We ran RPBE on rescaled rev-vdW-DF2 geometries on the (0001) face of titanium with one tin atom incorporated substitutionally in its first atomic layer (remark: the same calculation in rev-vdW-DF2 missed its lab check on pure metals; magnetic, but relaxed without spin) and found that its E_sub (Sn replacing Ti, solid α-Sn and solid Ti references) is -2.17 eV.